At the r²SCAN on r²SCAN+rVV10 geometries level, a free-standing (100) slab of polar orthorhombic (Pca21) ZrO2 with 6 cation layers (clean 1×2 slab, polar direction c, 1 V_O and 2 substitutional Dy on Zr sites per 51 Å² cell, dopants in cation layer 1 (surface)) (remark: the same calculation in r2SCAN+rVV10 missed its lab check; the doped film is only metastable; the doped film is only metastable with the dopants in the middle; includes a rearrangement of a face with the dopants in the middle) shows a segregation energy per Dy atom from the film center, negative if favored of -0.358 eV per Dy.